| formula | space group | case | functional | result | experiment |
|---|---|---|---|---|---|
| hafnium zirconate | C2/m | - | PBEsol | computed lowest direct bandgap 4.321 eV | - |
| Mg2LaSbO6 | R-3 | - | MACE-MPA-0 (machine-learned potential) | Voigt–Reuss–Hill shear modulus 74.21 GPa; Young's modulus E in the Hill approximation 187.8 GPa; C11 251.6 GPa; C12 97.96 GPa; C13 70.31 GPa; C33 225.3 GPa | - |
| TiSnS4 | - | atomically thin sheet | PBE | wavenumber of the lowest-lying optical phonon at the Brillouin zone centre (negative if imaginary) -131.5 cm⁻¹ | - |
| HgTe | P3221 | - | WC | computed energy gap 0.39 eV | HgTe (F-43m): band gap = 0.0 eV (300 K) |